Calculated properties

PtSr₂H₆ in Cmce, (1 1 0) slab, thickness t = 7.7 Å; optB88-vdW; calculated min. direct gap 2.230 eV
ordered K₀.₅Li₀.₅CuBr₂ in I222, (0 0 1) slab, thickness t = 4.2 Å; HSE12s; calculated min. direct gap 4.398 eV